Simulation summary

| crystal | system | functional | remark | E_B(Cl 2p3/2) (adsorbate-free surface E_vac = 0, calibrated to one experimental line) [eV] |
|---|---|---|---|---|
| monoclinic HfO₂(1̄11) hydroxylated to 2.3 bridged and 2.3 terminal OH groups/nm² | Cl atom (bonded to Nb, and to Hf of the surface; Cl-Nb 2.51 Å, Cl-surface Hf 2.61 Å) of intact adsorbed NbCl5, areal coverage of 0.76 per square nanometer | PBEsol ΔSCF on r2SCAN+rVV10 geometries | its lab check passed, but had no case like this; a bond of the surface opens | 204.06 |